gaseous RhCl(CO), name: carbonylchlororhodium / PBE0-D3(BJ)//ωB97X-D3(BJ) (remark: not checked against measurements) / anion vertical detachment energy: 2.83 eV
gaseous RhMe, name: methylrhodium / ωB97M-V//ωB97X-D3(BJ) (remark: not checked against measurements) / anion vertical detachment energy: 0.78 eV
gaseous Mo(iPr)Cl5, name: pentachloro(isopropyl)molybdenum / ωB97M-V//ωB97X-D3(BJ) (remark: not checked against measurements; far from the other functionals) / anion vertical detachment energy: 4.50 eV
gaseous CCl2BrI, name: bromodichloroiodomethane / B2GP-PLYP-D3(BJ)//ωB97X-D3(BJ) (remark: not checked against measurements; spin-contaminated) / anion vertical detachment energy: 2.91 eV
gaseous MoO2Br, name: bromodioxomolybdenum / B2GP-PLYP-D3(BJ)//ωB97X-D3(BJ) (remark: not checked against measurements; a ground state's spin is unsure; spin-contaminated) / anion vertical detachment energy: 2.79 eV
gaseous RhF(NH2), name: amidofluororhodium / ωB97M-V//ωB97X-D3(BJ) (remark: not checked against measurements) / anion vertical detachment energy: 2.14 eV
gaseous GaMe3(SMe2), name: (dimethyl sulfide)trimethylgallium / PBE0-D3(BJ)//ωB97X-D3(BJ) (remark: not checked against measurements; not a one-electron transition, so may not be a spectrum's first strong band) / VDE (anion optimizes to a loose complex of fragments): 3.15 eV
gaseous WH2Cl3, name: trichlorodihydridotungsten / B2GP-PLYP-D3(BJ)//ωB97X-D3(BJ) (remark: not checked against measurements) / anion vertical detachment energy: 3.07 eV
gaseous W(CO)2(NO), name: dicarbonyl(nitrosyl)tungsten / CCSD(T)//ωB97X-D3(BJ) (remark: not checked against measurements; a ground state's spin is unsure; spin-contaminated) / anion vertical detachment energy: 2.36 eV
gaseous NFCl, name: chlorofluoronitrogen / ωB97M-V//ωB97X-D3(BJ) (remark: not checked against measurements; a ground state's spin is unsure; spin-contaminated) / VDE (anion optimizes to a loose complex of fragments): 3.60 eV
gaseous WCp(NO), name: (cyclopentadienyl)(nitrosyl)tungsten / B2GP-PLYP-D3(BJ)//ωB97X-D3(BJ) (remark: not checked against measurements; spin-contaminated) / anion vertical detachment energy: 1.67 eV
gaseous FeI2(CO)3, name: tricarbonyldiiodoiron / ωB97M-V//ωB97X-D3(BJ) (remark: not checked against measurements; the double hybrid and the other functionals disagree; spin-contaminated; probably a little low, as the bonds to iodine come out too short) / anion vertical detachment energy: 3.64 eV
gaseous CoBr, name: cobalt monobromide / B2GP-PLYP-D3(BJ)//ωB97X-D3(BJ) (remark: not checked against measurements; a ground state's spin is unsure; spin-contaminated; an electronic state is unsure) / anion vertical detachment energy: 1.88 eV
gaseous ZrF(NMe2), name: (dimethylamido)fluorozirconium / PBE0-D3(BJ)//ωB97X-D3(BJ) (remark: not checked against measurements) / anion vertical detachment energy: 0.62 eV
gaseous HfCl(NH2)3, name: triamidochlorohafnium / PBE0-D3(BJ)//ωB97X-D3(BJ) (remark: not checked against measurements; the ion is at best metastable) / anion vertical detachment energy: 1.04 eV
gaseous CrO2(NH2)2, name: diamidodioxochromium / ωB97M-V//ωB97X-D3(BJ) (remark: not checked against measurements; unsure, as CCSD(T) disagrees; the double hybrid and the other functionals disagree) / anion vertical detachment energy: 3.26 eV
gaseous BCl(OEt), name: chloro(ethoxo)boron / r2SCAN-D4//ωB97X-D3(BJ) (remark: not checked against measurements; an electronic state is unsure) / VDE (anion optimizes to a loose complex of fragments): 3.96 eV
gaseous CH2=CHCN, name: acrylonitrile / CCSD(T)//ωB97X-D3(BJ) (remark: not checked against measurements; more diffuse functions might bind the anion more; the ion is at best metastable) / anion vertical detachment energy: -0.10 eV
gaseous CF3CH=CHCF3, name: (E)-1,1,1,4,4,4-hexafluoro-2-butene / B2GP-PLYP-D3(BJ)//ωB97X-D3(BJ) (remark: not checked against measurements) / anion vertical detachment energy: 1.19 eV
gaseous TiOI2, name: diiodooxotitanium / ωB97M-V//ωB97X-D3(BJ) (remark: not checked against measurements; unsure, as CCSD(T) disagrees; probably a little low, as the bonds to iodine come out too short) / anion vertical detachment energy: 3.22 eV
gaseous P(NMe2), name: (dimethylamido)phosphorus / CCSD(T)//ωB97X-D3(BJ) (remark: not checked against measurements) / anion vertical detachment energy: 0.77 eV
gaseous VI, name: vanadium monoiodide / ωB97M-V//ωB97X-D3(BJ) (remark: not checked against measurements; a ground state's spin is unsure; probably a little low, as the bonds to iodine come out too short) / anion vertical detachment energy: 1.31 eV
gaseous IrO3, name: iridium trioxide / CCSD(T)//ωB97X-D3(BJ) (remark: not checked against measurements) / anion vertical detachment energy: 3.39 eV
gaseous OsCl4, name: osmium tetrachloride / r2SCAN-D4//ωB97X-D3(BJ) (remark: not checked against measurements) / anion vertical detachment energy: 4.06 eV
gaseous RhCp(CO)(PMe3), name: carbonyl(cyclopentadienyl)(trimethylphosphine)rhodium / ωB97M-V//ωB97X-D3(BJ) (remark: not checked against measurements; the ion is at best metastable) / anion vertical detachment energy: 0.70 eV
gaseous RuO(OH)2, name: dihydroxooxoruthenium / CCSD(T)//ωB97X-D3(BJ) (remark: not checked against measurements) / anion vertical detachment energy: 2.26 eV
gaseous RuI, name: ruthenium monoiodide / B2GP-PLYP-D3(BJ)//ωB97X-D3(BJ) (remark: not checked against measurements; not a one-electron transition, so may not be a spectrum's first strong band; probably a little low, as the bonds to iodine come out too short) / anion vertical detachment energy: 1.57 eV
gaseous FeBr, name: iron monobromide / B2GP-PLYP-D3(BJ)//ωB97X-D3(BJ) (remark: not checked against measurements) / anion vertical detachment energy: 1.59 eV
gaseous Fe(CO)2(NO), name: dicarbonyl(nitrosyl)iron / PBE0-D3(BJ)//ωB97X-D3(BJ) (remark: not checked against measurements; a ground state's spin is unsure; not a one-electron transition, so may not be a spectrum's first strong band) / anion vertical detachment energy: 2.15 eV
gaseous HfCl(NMe2), name: chloro(dimethylamido)hafnium / r2SCAN-D4//ωB97X-D3(BJ) (remark: not checked against measurements) / anion vertical detachment energy: 0.80 eV
gaseous SiF3(OEt), name: ethoxytrifluorosilane / B2GP-PLYP-D3(BJ)//ωB97X-D3(BJ) (remark: not checked against measurements; the ion is at best metastable) / anion vertical detachment energy: 1.68 eV
gaseous SiF3(NEt2), name: (diethylamino)trifluorosilane / PBE0-D3(BJ)//ωB97X-D3(BJ) (remark: not checked against measurements; the ion is at best metastable) / anion vertical detachment energy: 1.75 eV